## Ti3Cd2 (R-3m)
GGA-PBEsol results
volume per atom: 17.9 Å3/atom

## NbAl (Fd-3m)
vdW-DF2 results
lowest ω_opt(Γ) (< 0 if imaginary): 187.3 cm^-1

## cubic AgPdAl2 (Fm-3m)
WC results
remark: doubtful
avg. Fermi velocity v_F: 12.60 10⁵ m/s

## tetragonal Tl3RbS2 (P-4m2), under 0.5 GPa pressure
PET-OMat-S (machine-learned potential) results
lowest ω_opt(Γ) (< 0 if imaginary): -73.68 cm^-1

## monoclinic Cs2ThCl4IBr (Cm)
GGA-PBEsol results
isotropic aggregate V_S: 0.941 km/s
θ_D from elastic constants: 94.71 K

## orthorhombic YRhAuIn (Pmmm)
r2SCAN+SOC results
volume per atom: 19.6 Å3/atom

## moganite (silicon(IV) oxide), (010) in-plane biaxial strain of +0.5%
HISS results
calculated E_gap: 8.84 eV
experiment: unstrained SiO2 (phase not stated): band gap = 8.8 eV (approximate value)

## hexagonal GdCuO2 (P6_3/mmc), under 1.5 GPa pressure
GGA-PBEsol results
net magnetic moment μ: 1.75 μ_B/atom

## orthorhombic selenious anhydride (P2_12_12_1)
r²SCAN results
remark: doubtful: two programs disagree under PBEsol
b: 5.142 angstrom
average nearest-neighbor distance at the 4-coordinate Se site: 1.979 angstrom

## SnGe2SiO8 (Immm)
GGA-PBEsol results
remark: without LO-TO splitting
highest optical phonon frequency at Γ: 850 cm^-1

## trigonal Ba2SrAl2MoO9 (P-3m1)
GGA-PBEsol results
m_e*: 1.14 m_e

## trigonal TlSnGaF6 (P3)
rVV10 results
remark: doubtful
reciprocal of the direction-averaged inverse hole effective mass: 3.325 m_e